Calculated properties

Within r²SCAN+rVV10, the band of the Mo-Cl stretch of Cl bonded to Mo (one mode per cell) at the reacting site after the step MoO2Cl2 → MoO2Cl* + Cl* on clean Co(0001) (lateral cell size 0.8 nm²) (remark: the product may have lower forms) is found to have a d_avg of the bonds involved in the stretching mode of 2.272 angstrom and a longitudinal interatomic force constant (Cartesian IFC) of the bond of 13.5 eV/Å². Within binary-encounter-Bethe (BEB) theory on G0W0 levels//ωB97X-D3(BJ), gaseous BHI2 (name: diiodoborane) (remark: this method missed its lab check) is found to have a maximum of the total ionization cross section σ_ion(E) for electron collisions of 13.3 Å². A W atom (bonded to 1 F at 2.20 Å and 7 W at 2.60 to 3.28 Å; bonded to the added F; in the electrode's outer plane that the polarization points towards) at F on O's site (2.1 Å into the orthorhombic Hf0.5Zr0.5O2 from the electrode's outer plane that the polarization points towards) in a stack of orthorhombic Hf0.5Zr0.5O2 sandwiched between W(001) electrodes was studied in DFT (r2SCAN) (remark: one small model of the interface), where its ground-state Bader charge of W equals -0.02 e. Within r²SCAN+rVV10 with HSE06 band edges, a sodium substitutional on bismuth (NaBi) in paraguanajuatite (bismuth selenide) (remark: this method missed its lab check) is found to have a highest stable charge q of 0.00 e and a lowest stable charge state q of -2 e. Within r²SCAN+rVV10 on rescaled r²SCAN geometries, interstitial Br in RuAl (space group Pm-3m) (under 1 bar of Br2, if no compound forms) (remark: not checked against measurements; the small cell strains the interstitial, raising its energy) is found to have a log10 of the bromine solubility (atoms per host atom) at 100 °C of -97.9, a log10 of the bromine solubility (atoms per host atom) at 400 °C of -56.5 and a log10 of the bromine solubility (atoms per host atom) at 800 °C of -37.3. An O atom (bonded to 3 In and 1 Zn; 2.87 Å from the defect) at interstitial H (charge -1; as H on metal; nearest metals Zn at 1.7 Å, In at 2.1 Å, In at 2.2 Å, In at 3.0 Å and In at 3.0 Å) in amorphous In-Zn-O with In:Zn = 2:1 was studied in LAK on r²SCAN geometries (remark: such values missed their lab check; a learned potential made the glass; usually not the lowest form at this charge), where its C_Q (e²qQ/h) of ¹⁷O equals -1.74 MHz. Within HISS, V_O–N complex near the a-SiO2/a-InGaZnO4 interface, model 2 (1.3 Å from interface 2 on the amorphous InGaZnO4 side) (remark: one site in one model; a lower structure may be missing; includes a wider rearrangement of the stack; an unsure charge correction; not checked against measurements) is found to have a ΔE of the passivation reaction with N2 molecules as reference, E_F = midgap of a-InGaZnO4 (ΔE < 0 exothermic) of 0.77 eV and a ΔE of the reaction defect + NH3 → passivated defect + 3/2 H2 at E_F = midgap of amorphous InGaZnO4 (ΔE < 0 exothermic) of 1.99 eV. the wet-etch step in which aqueous HF2⁻ breaks the Si-O bond of the SiO2 cluster model SiF3-OSi(OH)3 (2 added explicit waters, c(etchant) = 1 mol/L, along the associative path) was studied in ωB97M-V/SMD//B3LYP-D4 (remark: this method missed its lab check), where its ΔG(separated reactants → product complex) at 25 °C equals -52.8 kJ/mol. Within DFT (r2SCAN), the molybdenum-vacancy pair (MoW–VS) in tungstenite (tungsten disulfide) (space group P63/mmc) (2H polytype, experimental lattice constants, charge state 0) is found to have a S Bader charge averaged over 2 atoms located 3.9 Å from the center of the defect of -0.69 e, a S Bader charge averaged over 2 atoms located 4.0 Å from the center of the defect of -0.66 e, a W Bader charge averaged over 2 atoms located 4.1 Å from the center of the defect of 1.35 e and a S Bader charge averaged over 2 atoms located 4.6 Å from the center of the defect of -0.66 e. Within r²SCAN ΔSCF on r²SCAN+rVV10 geometries, a C atom (in C8H13Pt; bonded to H, 2 C and Pt) of reacted Pt(MeCp)Me3 (split into C8H13Pt (on W) and CH3 (on W)) on clean W(110) (adsorption density 0.88 nm⁻²) (remark: not checked against measurements; other products may be lower) is found to have a core-level C 1s binding-energy shift (relative to C bonded to H, 2 C and Pt in gaseous Pt(MeCp)Me3, C-C 1.43 Å, C-Pt 2.33 Å, after adding the adsorbate-free surface's work function) of -0.70 eV, an initial-state part of the C 1s shift (relative to C bonded to H, 2 C and Pt in gaseous Pt(MeCp)Me3, C-C 1.43 Å, C-Pt 2.33 Å, after adding the adsorbate-free surface's work function) of 1.46 eV and a final-state (screening) part of the C 1s shift (relative to C bonded to H, 2 C and Pt in gaseous Pt(MeCp)Me3, C-C 1.43 Å, C-Pt 2.33 Å, after adding the adsorbate-free surface's work function) of -2.16 eV. An In atom (bonded to 5 O; to 6 O without the defect; 2.38 Å from the defect) at an O vacancy (charge 0; the missing O was bonded to 3 In and 2 Zn; nearest metals Zn at 1.6 Å, In at 1.9 Å, In at 2.4 Å, Zn at 2.4 Å and In at 2.7 Å) in amorphous In-Zn-O with In:Zn = 1:2 was studied in DFT (r2SCAN) (remark: such values missed their lab check, which had only other elements; a learned potential made the glass; includes a lasting rearrangement of the glass; the sign means little, as η is near 1), where its ¹¹⁵In quadrupolar coupling constant C_Q equals 225 MHz and its EFG tensor asymmetry equals 0.91. Within r²SCAN+rVV10, a Si dangling bond (backed by three O) near the interface of SiO2 on Si(110) (4.3 Å into the amorphous SiO2 from interface 2, total charge 0, reaction: Si• + HF → Si-F + H) (remark: one path at one site in one model; may include a change elsewhere in the stack; not checked against measurements) is found to have a reaction energy referenced to isolated reactants, with the products fully separated of -1.10 eV. Within r²SCAN+rVV10, Sc-doped layered hexagonal Zn0.67Mg0.33O with charge-compensating cation vacancies (Sc on 12.5%, vacancies on 6.25% of cation sites), layers held flat (stress-free, Zn23Mg16Sc6O48 SQS supercell, one configuration) is found to have a cell volume divided by the number of cation sites of 22.79 Å³ and a c/a of 1.243. the reaction RuCp2(g) → Ru(s) + 5 C2H2(g) was studied in r²SCAN+rVV10//rev-vdW-DF2 (remark: this method missed its lab check, putting depositions too far uphill), where its electronic energy change of the reaction, ΔE equals 11.21 eV, its reaction Gibbs energy at 200 °C with all gaseous species at partial pressures of 1 bar equals 7.38 eV, its reaction Gibbs energy at 300 °C with all gaseous species at partial pressures of 1 bar equals 6.67 eV and its reaction Gibbs energy at 400 °C with all gaseous species at partial pressures of 1 bar equals 5.96 eV. The reaction NH3 → NH2* + H* (dissociative adsorption) on uncovered β-Ga2O3(010) (1.37 nm² slab cell) was studied in r²SCAN+rVV10, where its transition-state Bader charge of the reacting Ga atom equals 1.91 e, its transition-state Bader charge of the reacting O atom equals -1.27 e, its transition-state Bader charge of the reacting N atom equals -1.37 e and its transition-state Bader charge of the reacting H atom equals 0.62 e. The reaction GaBr* + F* + SiBr4(g) → GaBr2* + SiFBr3(g) at a top Ga atom (originally bonded to 5 F) on GaF3(01-12) surface at its five-coordinated site (lateral cell area of 2.01 nm²) was studied in RPBE//r²SCAN+rVV10 (remark: not checked against measurements; a state may be metastable), where its reaction energy for uptake of the ligand equals 0.10 eV. The ligand transfer F* + AlCl(CH3)2 → Cl* + AlF(CH3)2, which hands Cl to a top Sn atom (originally bonded to 5 O and 1 F) on fluorinated rutile SnO2(110) slab with 9.3 surface F per nm² (lateral cell area of 1.29 nm²) was studied in rev-vdW-DF2//r²SCAN+rVV10 (remark: r2SCAN+rVV10 missed its lab check on barriers; a barrierless path may exist; a higher saddle may lie on the way; a lower path may exist; a structure isn't fully relaxed; its electronic state is in doubt; other bonds change too; sensitive to the slab's thickness; the path was followed in a higher electronic state; the products lie above the transition state; the saddle covers only part of the step), where its energy barrier from the start of the reaction path equals 1.61 eV and its transition-state energy vs. reactants at infinite separation equals -0.84 eV. Interstitial N in monoclinic ZrO2 (space group P21/c) (net spin 0 μB at charge +1 and 1 μB at charge 0, in a metastable form at charge +1) was studied in hybrid DFT (HSE06) (remark: one charge is never the lowest (negative U)), where its mass-weighted lattice relaxation ΔQ between the +1 and 0 charge states equals 6.60 amu^½ Å and its maximum ionic displacement between the +1 and 0 charge states equals 1.02 angstrom. An ordered monolayer of the phosphonic acid C6H2F5O3P (R-PO(OH)2 → RPO3H* + ½ H2, R = pentafluorophenyl) on bare Ag(111) (2.78 molecules per nm², 1 per cell) was studied in r²SCAN+rVV10 on rev-vdW-DF2 geometries (remark: not checked against measurements), where its energy of reaction per attached molecule starting from the unfunctionalised substrate and the gas (negative if downhill) equals -1.68 eV and its bare-substrate work function equals 4.53 eV. A Si atom (bonded to 2 N and 2 C) of intact adsorbed SiMe2(NMe2)2 on fluorinated m-HfO2(001) with 7.6 bridging F/nm² (adsorption density 0.95 nm⁻²) was studied in PBEsol ΔSCF on r²SCAN+rVV10 geometries (remark: not checked against measurements; one of several forms of this termination; the surface is metastable, as it has a lower form), where its Si 2p3/2 core-level shift relative to Si bonded to 2 N and 2 C in gas-phase SiMe2(NMe2)2 equals 0.70 eV. A nitrogen substitutional on oxygen (NO) in cubic scandium oxide (space group Ia-3) (charge +4, C1 symmetry, atom: the defect's N, with 2 O and 4 Sc as neighbours) was studied in DFT (r2SCAN), where its on-site force constant along the stiffest axis (all other atoms fixed) equals 40.1 eV/Å², its intermediate principal value of the onsite force-constant tensor Φ_ii (all other atoms clamped) equals 29.0 eV/Å² and its minimum principal value of the onsite force-constant tensor Φ_ii (all other atoms clamped) equals 2.92 eV/Å². polar orthorhombic (Pca21) HfO2 with Al on 3.12% of the cation sites and P on 3.12% of the cation sites (fully relaxed (zero stress), one Hf30AlPO64 SQS realization, single ferroelectric domain, Voigt axes 1 ∥ long lattice vector and 3 ∥ P counted from fluorite) was studied in DFT-PBEsol (remark: not checked against measurements; a more distorted form of the stress-free polar phase is lower), where its piezoelectric coefficient e33 equals -1.36 C m⁻², its piezoelectric coefficient e31 equals -2.08 C m⁻², its piezoelectric coefficient e32 equals -1.61 C m⁻², its piezoelectric coefficient e15 equals -0.29 C m⁻² and its piezoelectric coefficient e24 equals 0.78 C m⁻². A C atom (bonded to 3 H and N; one of 10 alike) of intact adsorbed Ta(NMe2)5 on amorphous Al2O3 with 7.2 OH per nm² (coverage 0.45 per nm²) was studied in r²SCAN ΔSCF on r²SCAN+rVV10 geometries (remark: not checked against measurements; one small patch, and a learned potential made the glass; the surface is metastable, as it has a lower form; partly dissociated, with a bond stretched by over 18%; at best metastable, as a reacted form is lower; a bond of the surface opens), where its C 1s binding energy shift with respect to C bonded to 3 H and N in gaseous pentakis(dimethylamido)tantalum equals -0.37 eV, its initial-state part of the C 1s shift (relative to C bonded to 3 H and N in gaseous Ta(NMe2)5) equals 0.33 eV and its final-state (screening) part of the C 1s shift (relative to C bonded to 3 H and N in gaseous Ta(NMe2)5) equals -0.70 eV. A rhodium substitutional on titanium (RhTi) in rutile (titanium dioxide) (μ_tot(q = 0) = 1 μB, μ_tot(q = -1) = 0 μB) was studied in DD-r²SCAN (remark: depends on the cell's size; such values missed their lab check), where its E(q = 0, R_eq of q = -1) − E(q = 0, R_eq of q = 0) equals 0.66 eV, its dimensionless Huang–Rhys coupling constant S for the defect relaxing in charge state 0 from its charge -1 geometry equals 14, its effective mode energy in charge state 0, one-dimensional 0/-1 configuration coordinate equals 37 meV, its E(q = -1, R_eq of q = 0) − E(q = -1, R_eq of q = -1) equals 0.67 eV, its dimensionless Huang–Rhys coupling constant S for the defect relaxing in charge state -1 from its charge 0 geometry equals 14 and its effective mode energy in charge state -1, one-dimensional 0/-1 configuration coordinate equals 37 meV. Within HSE06 ΔSCF on r²SCAN geometries, an O atom (neighbours Ga at 2.02 Å (which has 5 O), In at 2.11 Å (4 O), In at 2.14 Å (5 O); 2.54 Å from the defect) at an O vacancy (charge 0; the missing O was bonded to 2 In and 2 Ga; nearest metals Ga at 1.6 Å, In at 2.0 Å, In at 2.2 Å, Ga at 2.2 Å and Zn at 3.5 Å) in amorphous indium gallium zinc oxide with an atomic ratio of In:Ga:Zn = 2:3:1 (remark: not checked against measurements; a learned potential made the glass) is found to have an oxygen 1s core-level binding energy minus its mean value in the film without defects of -0.29 eV. Within HSE06-D3(BJ)//r²SCAN+rVV10 with a ωB97M-V cluster correction, the reaction Si-H* + CoCp(CO)2 → Si-Co(CO)2* + CpH (ligand exchange on a hydrogen-ended surface) on Si(100) (2×1) surface with two H per dimer, one on each dimer atom (1.18 nm² slab cell) (remark: not checked against measurements) is found to have a reactant adsorption energy (negative if bound) of -0.47 eV, an E_rxn (separated products vs. separated reactants) of 0.64 eV, an energy of the adsorbed products relative to the separated reactants, before desorption of -0.47 eV and a desorption energy of the volatile product of 1.11 eV. Ce on B's site in BN (space group F-43m) was studied in r²SCAN with HSE06 band edges (remark: not checked against measurements), where its highest stable charge q equals 1 e and its lowest stable charge state q equals 0.00 e. Within hybrid DFT (HSE06), Hf on Si's site next to a vacancy of N in beta-Si3N4 (space group P63/m) (charge 0, spin 1/2, on the N site with 3 Si at a mean 1.73 Å, about Cs symmetry, nucleus: Si with 3 N at 1.75 Å, 2.76 Å from the atom with the most spin) is found to have a ∫(ρ↑ − ρ↓) dV over the atom's Voronoi cell of 0.207 electrons, a s-projected spin magnetization within the atom's PAW sphere of 0.038 electrons, a site-projected net spin of p character (PAW sphere) of 0.062 electrons and a d-projected spin magnetization within the atom's PAW sphere of 0.009 electrons. the aqueous cleavage of the Sn-O bond of Sn(CH3)2(OH)-OSn(OH)2CH3 (a cluster model of a tin-oxo resist) by F⁻ (3 added explicit waters, c(etchant) = 1 mol/L, via initial addition of the new group to the metal) was studied in ωB97M-V/SMD//B3LYP-D4 (remark: this method missed its lab check; includes the metal's uptake of water; the metal may hold too few waters; forms with a further bridge, which can be much lower, were left out), where its Gibbs energy change ΔG for forming the prereaction complex from the separated reactants at 25 °C equals 6.4 kJ/mol, its Gibbs free energy change from the isolated reactants to the first transition state, where the tin–fluorine bond forms and the tin–oxygen bond breaks, at 25 °C equals 14.2 kJ/mol, its Gibbs free energy of the intermediate (bond intact, new non-water ligand on the metal) relative to the separated reactants at 25 °C equals -10.1 kJ/mol and its ΔG(separated reactants → product complex) at 25 °C equals 8.2 kJ/mol. A surface O atom (bonded to H and In, and to In of the adsorbate; 0.4 Å above the adsorbate-free surface's top heavy atom) beside intact adsorbed (3-dimethylaminopropyl)dimethylindium on amorphous InGaZnO4 surface at a coverage of 6.9 OH per nm² (adsorption density 0.86 nm⁻²) was studied in r²SCAN on r²SCAN+rVV10 geometries (remark: one small patch, and a learned potential made the glass; the surface is metastable, as it has a lower form; partly dissociated, with a bond stretched by over 18%; a bond of the surface opens), where its ground-state Bader charge of O equals -1.28 e and its Bader charge of O with the core hole (hole charge included) equals -0.83 e. the aqueous cleavage of the Si-O bond of Si(OH)3-OC2H5 (a cluster model of deposited SiO2) by HF with H3O⁺ (reactants plus 3 explicit H2O, preformed etchant complex conc. 1 M, associative mechanism) was studied in LC-ωPBE-D3(BJ)/SMD//B3LYP-D4 (remark: this method missed its lab check), where its maximum Gibbs energy rise from the reactants or any minimum to a later transition state at 25 °C equals 64.7 kJ/mol and its log10(k_Eyring/s⁻¹) per bond at 25 °C with 1 mol/L pre-associated etchant equals 1.5. tetragonal diplatinum silicide (space group I4/mmm) (under (011)[100] shear, all other stress components relaxed) was studied in DFT (r2SCAN) (remark: not checked against measurements; the crystal gives way abruptly), where its engineering shear strain γ at the ideal shear strength equals 8.3 %.